* zinc blende ZnS in F4̄3m, under biaxial strain of -3% in the (111) plane: r²SCAN theoretical lowest direct band-gap energy E_dir 2.737 eV; vs experimental value: unstrained ZnS (β, F-43m): band gap = 3.6 eV (0 K)
* orthorhombic In₅AlP₆ in Pmm2, using the In₅AlAs₆ cell parameters: MGGAC theoretical bandgap energy 1.48 eV
* tetragonal ordered Ga₀.₅Al₀.₅P in P4̄m2, at 3 gigapascals: PBEsol average volume per atom 19.6 Å3/atom
* hexagonal InAuO₂ in P6₃/mmc: LDA E_f -1.25 eV per atom
* hexagonal Sr₃BAsO₃ in P6₃/mmc: PBEsol long-wavelength refractive index n∞ averaged over polarisation directions 2.258, Δn (ne − no) -0.095
* MgTeO4 in I-4, on the lattice of MgSeO4: HSEsol theoretical bandgap energy 5.07 eV
* IrCu2 in P-62m: HSE06 density of states N(E) averaged over approximately EF ± 0.2 eV 0.287 states/eV per atom
* triclinic PdSe₆Br₂ in P1̄: optB88-vdW average volume per atom 27.0 Å3/atom
* trigonal SrCr₂F₆ in P3̄1m: r²SCAN (remark: doubtful: the result may have an error that comes from the set-up or the analysis) lowest zone-center optical phonon frequency (negative if imaginary) -1843 1/cm
* trigonal ordered Hg₀.₂₅Cd₀.₇₅S₀.₂₅Te₀.₇₅ in P3m1: Stillinger-Weber (force field) (remark: without LO-TO splitting) ω_max(Γ) 334 1/cm
* Sc4InGaC2 in P-6m2: PBEsol (remark: without LO-TO splitting) ω_max(Γ) 537 1/cm
* cubic MoZn₄ in Im3̄m: WC E_f 0.83 eV per atom
* ScSnIO6 in P312, -1.2% biaxial strain in the (0001) plane: PBEsol (remark: doubtful) mean electronic dielectric constant ε∞ 6.098, long-wavelength refractive index n∞ averaged over polarisation directions 2.469
* rhombohedral CaMnF₆ in R3̄, -4.5% [0001] uniaxial strain: SevenNet-l3i5 (machine-learned potential) elastic strain energy 2.689 meV per atom, uniaxial stress (tension positive) -1.108 GPa
* tetragonal YAu₂Ge₂ in I4/mmm, at 6 gigapascals: r²SCAN lowest zone-center optical phonon frequency (negative if imaginary) 32.56 1/cm
* TiVRu2Si4 in P4/mmm: LDA (VWN) density of states N(E) averaged over approximately EF ± 0.2 eV 0.597 states/eV per atom